Calculated properties

B4 Ti3 in Immm, Br at the B position (3-fold site), 5% Br substitution | r2SCAN | density of states within about 0.4 eV of the Fermi level 0.301 states/eV per atom
ordered Zr₀.₅Ti₀.₅Se₂ in P2/m, Ta at the Zr position, 1 in every 4 substituted | vdW-DF | density of states within about 0.4 eV of the Fermi level 0.403 states/eV per atom
Ta4Ir4Al7Pb in Fmm2, close pair | r2SCAN+SOC | density of states within about 0.4 eV of the Fermi level 0.325 states/eV per atom
Sc3Ir2Cu in P4/mmm, neutral Sc vacancy (8-fold site), 24-atom cell | r2SCAN+SOC | density of states within about 0.4 eV of the Fermi level 0.475 states/eV per atom
La8PtAs3Te4 in R-3m | PBEsol | density of states within about 0.4 eV of the Fermi level 0.599 states/eV per atom
Ni1 Pd2 Sc1 in P4/mmm, Cu at the Ni position, 25% Cu substitution | r2SCAN | density of states within about 0.4 eV of the Fermi level 0.586 states/eV per atom | spin polarisation near the Fermi level -33.84 % | net spin moment of the cell 0.783 μB | largest spin moment on one atom 0.340 μB
Ga2 Ir1 Zr1 in Cmcm, Ti at the Zr position, 1 in every 8 substituted | PBEsol | density of states within about 0.4 eV of the Fermi level 0.478 states/eV per atom
Ge4 Si1 Sn1 in P1, neutral Sn-on-Ge antisite (site 3 of 8), 24 atoms/cell | LDA | density of states within about 0.4 eV of the Fermi level 0.063 states/eV per atom
Hf1 Rh1 Si1 in Pnma | r2SCAN | density of states within about 0.4 eV of the Fermi level 0.579 states/eV per atom
Ga2 Ir2 La1 Sr1 in P3̄m1, Pt at the Ir position, 1 in every 8 substituted | optB86b-vdW | density of states within about 0.4 eV of the Fermi level 0.590 states/eV per atom
Ta6MoC7 in C2/m | revTPSS | density of states within about 0.4 eV of the Fermi level 0.332 states/eV per atom
La2 Mg1 O1 Y1 in P4/mmm | LDA | density of states within about 0.4 eV of the Fermi level 0.875 states/eV per atom
Pd3 Si1 Sr3 in P1̄, neutral Sr monovacancy (next to 5 Pd and 3 Si), 28 atoms/cell | r2SCAN | density of states within about 0.4 eV of the Fermi level 0.425 states/eV per atom
Co8 Rh1 S8 in I4/mmm | PBEsol | density of states within about 0.4 eV of the Fermi level 0.417 states/eV per atom
Bi1 In9 Sn2 in P4/mmm | BEEF-vdW | density of states within about 0.4 eV of the Fermi level 0.515 states/eV per atom
Co3 Ir3 Nb1 W1 in Amm2, Ru at the Ir position (site 1 of 2), 1 in every 12 substituted | SOGGA | density of states within about 0.4 eV of the Fermi level 0.782 states/eV per atom | spin polarisation near the Fermi level -1.93 % | net spin moment of the cell 2.13 μB | largest spin moment on one atom 0.397 μB